DFT results

HSE06 hybrid DFT run on 4H-carborundum in P6_3mc, silicon-site chromium, 4H polytype, charge -2, spin 2, on the quasi-cubic site of Si, about C3v symmetry, nucleus: Si with 4 C at 1.81 to 1.90 Å, 3.08 Å from the atom with the most spin, mean of 6 alike finished: site spin magnetisation (Voronoi-cell integration) = 0.035 electrons, local s-channel spin population (PAW-sphere projection) = 0.004 electrons, integrated p spin density inside the atomic PAW sphere = 0.005 electrons, Nd↑ − Nd↓ in the atom's PAW sphere = 0.006 electrons
transition-state theory on optB88-vdW//r2SCAN+rVV10 run on amorphous SiO2 with 4.1 OH per nm², reaction CF3C2H4SH → C3H4F3S* + H* (by S-H scission, opening one of the surface's Si-O bonds), 1.45 nm² cell, gas at 10 Pa (remark: r2SCAN+rVV10 missed its lab check on sticking probabilities; a lower path may exist; one patch of a glass that a learned potential made; the slab has a lower form; with estimated vibrations) finished: log10 k_fwd (k_fwd in s⁻¹, adsorbed reactant) at 250 °C = -2.8
r2SCAN-D4//ωB97X-D3(BJ) run on gaseous GeHBr2, name: dibromogermyl radical (remark: not checked against measurements) finished: vertical IP = 8.90 eV, adiabatic IE = 8.03 eV, vertical EA = 2.14 eV, EA (adiabatic) = 3.00 eV, first VDE of the corresponding monoanion = 3.47 eV
ωB97M-V/SMD//B3LYP-D4 run on OH⁻ attack on the phosphosilicate glass (PSG) model cluster Si(OH)3-OPO(OH)2 in water with rupture of the Si–O bond, 3 additional explicit H₂O, etchant at 1 mol L⁻¹, associative reaction path (remark: this method missed its lab check) finished: Gibbs free energy of the reactant complex relative to the separated reactants at 25 °C = -94.9 kJ mol⁻¹, G(TS1) − G(separated reactants) for Si–O bond formation with H transfer at 25 °C = -45.3 kJ mol⁻¹, relative Gibbs energy of the intermediate adduct (25 °C, separated reactants taken as zero) = -56.0 kJ mol⁻¹, relative free energy of TS2 at 25 °C (Si-O cleavage, separated reactants taken as zero) = -53.6 kJ mol⁻¹, relative Gibbs energy of the post-reaction complex (25 °C, separated reactants as zero) = -86.2 kJ mol⁻¹